First-principles data

compound, space group, case, method, N(E) within ~0.2 eV of E_F [states/eV per atom]
ZrHfSbAs(11-20) surface, "P-3m1, No. 164", film 7.7 angstroms in thickness, r2SCAN meta-GGA, 0.655